Tl2CuAgCl6 in I4/mmm / PBEsol / formation energy from the elements -0.73 eV/atom
ordered Al0.75Ga0.25GeSe in Pm / r²SCAN+D3(BJ) / average volume per atom 24.1 Å³ per atom
15R-ZnS / PBE0 / computed largest spacing between adjacent energy levels near the Fermi level 4.145 eV / computed occupied-unoccupied gap 4.145 eV [experiment: ZnS (phase not stated): band gap = 3.66 eV (300 K, direct)]
Pt5Rh4(110) surface in I4/mmm, slab thickness = 11.6 Å / TASK / workfunction 5.18 eV
Zn4IrY5 in P4/mmm / PBEsol / single-crystal elastic constant C33 100.4 GPa / single-crystal elastic constant C44 49.14 GPa / Poisson's ratio (Voigt–Reuss–Hill average) 0.288 / polycrystalline P-wave velocity 4.272 km s⁻¹ / speed of sound (shear waves, polycrystal) 2.332 km s⁻¹ / Debye temperature ΘD from the average sound velocity 279.2 K
ZrTiMo2Si4 in Pmm2, Hf substituting for Zr, 1 in 4 / BEEF-vdW / energy of substitution 0.01 eV
SnCdPb2Te4 in R3m / PBEsol / bulk modulus 48 GPa
Ir2HfY in P4/mmm / PET-OMAD-S (machine-learned potential) / bulk modulus 161 GPa
HgCuF5 in P-1, neutral antisite mercury on the copper sublattice (Hg_Cu), supercell size: 28 atoms / PBEsol / average nearest-neighbor outward relaxation at the defect site 0.234 Å / maximum host-atom displacement 0.711 Å
Al2Cu2PdIrTi2 in P-4m2, lithium incorporated on the palladium sublattice (Li_Pd), 1 of 4 replaced / r²SCAN / density of electronic states g(E) within roughly 0.4 eV on either side of the Fermi level 0.515 states/eV per atom
K5CuSb2 in R-3m / DSH / computed largest spacing between adjacent energy levels near the Fermi level 1.882 eV / computed occupied-unoccupied gap 1.882 eV
GaZn2NO2 in Cmc2_1 / LDA / hole effective mass mh* harmonically averaged over directions 0.469 m_0
Al2GaMg2(001) surface in P2/m, slab thickness = 13.8 Å / PBEsol / workfunction 4.20 eV
TaNaBr6 in C2/m / HSE06+D3 / average spacing between adjacent layers 5.784 Å
ordered MgBr0.5I1.5 in Pm, neutral missing iodine atom (v_I) (site 3 of 3), supercell size: 24 atoms / r²SCAN+D3(BJ) / average nearest-neighbor outward relaxation at the defect site -0.107 Å / maximum host-atom displacement 0.202 Å
GaRh2CaGe in I4mm, cadmium incorporated on the gallium sublattice (Cd_Ga), 1 of 5 replaced / HSE06 / energy of substitution 1.66 eV
CaCu11Si in P-1, neutral H interstitial, 26-atom cell, from the pure elements / r²SCAN / ΔEf 0.00 eV
YGe2NbO6 in Amm2, (010) surface, 9.3 Å film / LDA / electron affinity χ 3.63 eV
CuNa2As in Cmcm, neutral missing copper atom (v_Cu), supercell size: 32 atoms / r²SCAN / average nearest-neighbor outward relaxation at the defect site 0.053 Å / maximum host-atom displacement 0.110 Å
Co3ZrHf2(110) surface in P4/mmm, slab thickness = 6.6 Å / r²SCAN / density of electronic states g(E) within roughly 0.2 eV on either side of the Fermi level 0.661 states/eV per atom / spin polarization P close to the Fermi level -18.24 % / highest spin moment of any atom 1.402 Bohr magnetons
ordered Sn0.25Ge0.75O2 in P2/m, neutral missing oxygen atom (v_O) (site 4 of 4), supercell size: 48 atoms / HSE06 / computed largest spacing between adjacent energy levels near the Fermi level 2.048 eV / computed occupied-unoccupied gap 2.048 eV
RhTiAs(110) surface in F-43m, slab thickness = 4.1 Å / HSE06 / computed direct gap Eg,dir 1.073 eV
full-Heusler BiAuSr2(110) surface, slab thickness = 11.1 Å / HSE12s / computed electronic band gap 0.49 eV
CdAgBaGe2 in F222 / PBEsol (remark: doubtful: it relaxed to a cell whose proportions differ from the given one's by over 8%) / average volume per atom 23.1 Å³ per atom